Calculated properties

hybrid DFT (HSE06) gives Y₂Ge₂O₇ (yttrium pyrogermanate) (P4₃2₁2, tetragonal) a bulk elastic modulus of 147 GPa.
DFT-PBEsol gives the (001) surface plane of KHSeO₃ (potassium hydrogen selenite) (P-1, triclinic) (film thickness 11.7 Å) an EA of 1.0 eV.